{"formula": "pristine molybdenum (110) substrate", "case": "O atom (in Cl3MoO; bonded to Mo) of the adsorbed product of the step MoOCl4 → MoOCl3* + Cl*, coverage 0.89 per nm²", "xc": "r2SCAN+rVV10", "remark": "the product may have lower forms", "bonded O–Mo distance [Å]": 1.69, "vertical distance above the highest heavy atom of the adsorbate-free surface [Å]": 3.4}
{"formula": "bare Rh(111)", "case": "O atom (in ClMoO2; bonded to Mo, and to Rh of the surface; one of 2 alike) of the adsorbed product of the step MoO2Cl2 → MoO2Cl* + Cl*, coverage 1.01 per nm²", "xc": "r2SCAN+rVV10", "remark": "the product may have lower forms", "bonded O–Mo distance [Å]": 1.76, "O–Rh bond length to the surface [Å]": 2.10, "vertical distance above the highest heavy atom of the adsorbate-free surface [Å]": 2.2}
{"formula": "bare, unpassivated (110) RuAl", "case": "O atom (in Cl2MoO2; bonded to Mo, and to Al of the surface) of reacted MoO2Cl2 (split into Cl2MoO (on Al and Ru) and O (on Al and Ru)), coverage 1.00 per nm²", "xc": "r2SCAN+rVV10", "remark": "other products may be lower", "bonded O–Mo distance [Å]": 1.80, "O–Al bond length to the surface [Å]": 1.92, "vertical distance above the highest heavy atom of the adsorbate-free surface [Å]": 1.8}
{"formula": "pristine aluminum (111) substrate", "case": "O atom (in Cl2MoO2; bonded to Mo, and to 3 Al of the surface; one of 2 alike) of reacted MoO2Cl2 (split into ClMo (on Al), 2 × O (on Al) and Cl (on Al)), coverage 0.91 per nm²", "xc": "r2SCAN+rVV10", "remark": "other products may be lower", "bonded O–Mo distance [Å]": 2.31, "distance from O to the nearest surface Al atom [Å]": 1.84, "longest adsorbate–surface O–Al bond [Å]": 1.92, "vertical distance above the highest heavy atom of the adsorbate-free surface [Å]": 0.9}
{"formula": "pristine tungsten (110) substrate", "case": "O atom (bonded to Mo, and to 2 W of the surface) of intact adsorbed MoO2Cl2, coverage 0.88 per nm²", "xc": "r2SCAN+rVV10", "remark": "partly dissociated, with a bond stretched by over 18%; at best metastable, as a reacted form is lower", "bonded O–Mo distance [Å]": 2.02, "distance from O to the nearest surface W atom [Å]": 2.06, "longest adsorbate–surface O–W bond [Å]": 2.12, "vertical distance above the highest heavy atom of the adsorbate-free surface [Å]": 1.7}
{"formula": "pristine cobalt (0001) substrate", "case": "O atom (in ClMoO2; bonded to Mo, and to 3 Co of the surface) of reacted MoO2Cl2 (split into ClMoO2 (on Co) and Cl (on Co)), coverage 1.19 per nm²", "xc": "r2SCAN+rVV10", "remark": "other products may be lower", "bonded O–Mo distance [Å]": 1.88, "distance from O to the nearest surface Co atom [Å]": 2.03, "longest adsorbate–surface O–Co bond [Å]": 2.18, "vertical distance above the highest heavy atom of the adsorbate-free surface [Å]": 1.5}
{"formula": "(100) surface of Si₀.₅Ge₀.₅ with each dimer capped by OH at silicon and H at germanium, the groups alternating sides along the row", "case": "O atom (in Cl2HMoO2; bonded to Mo; accepting an H bond from O) of reacted MoO2Cl2 (split into Cl2MoO (on Ge and H) and O (on Ge and Si)), coverage 0.82 per nm²", "xc": "r2SCAN+rVV10", "remark": "one random arrangement of the alloy; other products may be lower", "bonded O–Mo distance [Å]": 1.66, "accepted H-bond length (H···acceptor, O donor) [Å]": 2.17, "vertical distance above the highest heavy atom of the adsorbate-free surface [Å]": 1.2}
{"formula": "bare bixbyite In2O3(111)", "case": "O atom (in ClMoO2; bonded to Mo, and to In of the surface; one of 2 alike) of the adsorbed product of the step MoO2Cl2 → MoO2Cl* + Cl*, coverage 0.56 per nm²", "xc": "r2SCAN+rVV10", "remark": "the product may have lower forms", "bonded O–Mo distance [Å]": 1.74, "O–In bond length to the surface [Å]": 2.31, "vertical distance above the highest heavy atom of the adsorbate-free surface [Å]": 0.9}
{"formula": "Ir(111), with a quarter layer of O in fcc hollows (2×2)", "case": "O atom (bonded to Mo, and to Ir of the surface) of intact adsorbed MoO2Cl2, coverage 0.98 per nm²", "xc": "r2SCAN+rVV10", "remark": "a bond of the surface opens", "bonded O–Mo distance [Å]": 1.81, "O–Ir bond length to the surface [Å]": 2.01, "vertical distance above the highest heavy atom of the adsorbate-free surface [Å]": 0.8}
{"formula": "bare rutile SnO2(110)", "case": "O atom (in ClMoO2; bonded to Mo, and to Sn of the surface) of the adsorbed product of the step MoO2Cl2 → MoO2Cl* + Cl*, coverage 0.78 per nm²", "xc": "r2SCAN+rVV10", "remark": "the product may have lower forms", "bonded O–Mo distance [Å]": 1.79, "O–Sn bond length to the surface [Å]": 2.15, "vertical distance above the highest heavy atom of the adsorbate-free surface [Å]": 0.6}
{"formula": "surface-hydroxylated m-HfO₂(1̄11) (2.3 OH_t and 2.3 OH_br per nm²)", "case": "surface O atom (bonded to Mo of the adsorbate; accepting an H bond from O; 0.7 Å above the adsorbate-free surface's top heavy atom) beside the adsorbed product of the step O-H* + MoOCl4 → O-MoOCl3* + HCl, coverage 0.76 per nm²", "xc": "r2SCAN+rVV10", "remark": "the product may have lower forms", "O(surface)-Mo(adsorbate) bond distance [Å]": 1.71, "accepted H-bond length (H···acceptor, O donor) [Å]": 1.68}
{"formula": "amorphous InGaZnO₄ surface with OH at an areal density of 6.9 nm⁻²", "case": "surface O atom (bonded to Mo of the adsorbate; 1.9 Å above the adsorbate-free surface's top heavy atom) beside reacted MoF6 (turned into F6MoO (with O from the slab, on In and Zn)), coverage 0.86 per nm²", "xc": "r2SCAN+rVV10", "remark": "one small patch, and a learned potential made the glass; the surface is metastable, as it has a lower form; other products may be lower", "O(surface)-Mo(adsorbate) bond distance [Å]": 1.66}
{"formula": "bare Pd(111)", "case": "O atom (in ClMoO2; bonded to Mo) of the adsorbed product of the step MoO2Cl2 → MoO2Cl* + Cl*, coverage 0.95 per nm²", "xc": "r2SCAN+rVV10", "remark": "the product may have lower forms", "bonded O–Mo distance [Å]": 1.69, "vertical distance above the highest heavy atom of the adsorbate-free surface [Å]": 3.2}
{"formula": "bare Cu(111)", "case": "O atom (bonded to Mo) of intact adsorbed MoO2Cl2, coverage 1.14 per nm²", "xc": "r2SCAN+rVV10", "remark": "partly dissociated, with a bond stretched by over 18%; at best metastable, as a reacted form is lower", "bonded O–Mo distance [Å]": 1.68, "vertical distance above the highest heavy atom of the adsorbate-free surface [Å]": 3.3}
{"formula": "(OH + H)/Si(100)-(2×1) (one pair per dimer, all OH on one side of the row)", "case": "O atom (in Cl2MoO2; bonded to Mo) of reacted MoO2Cl2 (inserted into a surface Si-Si bond), coverage 0.85 per nm²", "xc": "r2SCAN+rVV10", "remark": "other products may be lower", "bonded O–Mo distance [Å]": 1.66, "vertical distance above the highest heavy atom of the adsorbate-free surface [Å]": 1.5}
{"formula": "O(2×2)/Ru(0001) surface with hcp-site O at 1/4 ML coverage", "case": "O atom (in ClMoO2; bonded to Mo) of the adsorbed product of the step MoO2Cl2 → MoO2Cl* + Cl*, coverage 0.99 per nm²", "xc": "r2SCAN+rVV10", "remark": "the product may have lower forms", "bonded O–Mo distance [Å]": 1.69, "vertical distance above the highest heavy atom of the adsorbate-free surface [Å]": 2.9}
{"formula": "α-quartz SiO₂(0001) with a geminal silanol density of 9.7 nm⁻²", "case": "O atom (bonded to Mo) of intact adsorbed MoOCl4, coverage 0.70 per nm²", "xc": "r2SCAN+rVV10", "bonded O–Mo distance [Å]": 1.65, "vertical distance above the highest heavy atom of the adsorbate-free surface [Å]": 4.3}